First-principles data

According to HSE06 hybrid DFT, the point defect N(Se) (next to 1 Ta and 2 W) in orthorhombic Ta₂NbWSe₈ (space group Pmm2, no. 25) (on 1 of 16 sublattice sites) (remark: doubtful: it includes the strain energy of another functional's geometry) has a substitution energy of 1.25 eV.
According to HSE06 hybrid DFT, a neutral Mo-on-Se antisite (site 1 of 2) in Mo2SSe2Te (space group P-6m2) (36-atom cell) (remark: doubtful: the run may have ended in a false, metastable or unconverged electronic or spin state) has a calculated gap between filled and empty levels of 0.000 eV, a net spin moment of the cell of 0.500 μB and a largest spin moment on one atom of 0.204 μB.
At the DFT (PBEsol) level, the (110) surface of Mg2CdN2 (space group I4/mmm) (6.6 Å film) shows an ionization energy of 4.29 eV.
According to r2SCAN meta-GGA, VPt14Zn (space group P4/mmm) has a density of states within about 0.4 eV of the Fermi level of 1.048 states/eV per atom.
According to r2SCAN meta-GGA, the point defect V(P)⁰ (site 1 of 3) in orthorhombic InAlB₂P₄ (space group Pmm2, no. 25) (32-atom supercell) has a net spin moment of the cell of 1 μB and a largest spin moment on one atom of 0.176 μB.
According to DFT (PBEsol), Si substituting for Ge in La2NiGeO6 (space group C2/m) (1 in 4) (remark: not the ground state) has a substitution energy of -3.04 eV.
At the r2SCAN meta-GGA level, the point defect Ni(Rh) in cubic HfZrMoRh (space group F4̄3m, no. 216) (on 1 of 8 sublattice sites) shows a lattice constant a of 6.551 Å, a mean distance from the doped site to its 8 nearest neighbours of 2.832 Å and a change in volume per atom of -0.348 %.
According to DFT-LDA, rhombohedral Mo₂C(112̄0) surface (space group R3̄m, no. 166) (d_slab = 10.4 Å) has a density of states within about 0.2 eV of the Fermi level of 0.891 states/eV per atom.